Computed values

HSE06+SOC gives electrons in the conduction band of Y₂CdGe₂ in P4/mbm an absolute Seebeck coefficient S(T = 900 K) at doping level N = 1e+18 cm⁻³ of 4 uV/K, an absolute Seebeck coefficient S(T = 900 K) at doping level N = 1e+19 cm⁻³ of 4 uV/K, an absolute Seebeck coefficient S(T = 900 K) at doping level N = 1e+20 cm⁻³ of 4 uV/K and an absolute Seebeck coefficient S(T = 900 K) at doping level N = 1e+21 cm⁻³ of 5 uV/K.
r²SCAN predicts that Zn₂MnAl₃S₈ in R3̄m has a mean Zn on-site force constant of 102 N/m, a mean Mn on-site force constant of 150 N/m, a mean Al on-site force constant of 137 N/m and a mean S on-site force constant of 146 N/m.
r²SCAN predicts that SrMnRhO₆ in P312 (at 300 kelvin) has a phonon frequency at which cumulative κ_lat reaches 50% of the total of 75 cm⁻¹ and a phonon frequency at which cumulative κ_lat reaches 90% of the total of 265 cm⁻¹.
r²SCAN gives CaB4O7 in Pmn21 an index of refraction for a-polarized light of 1.736, a refractive index for light polarized along the b axis of 1.739 and a refractive index nc (E ∥ c) of 1.742.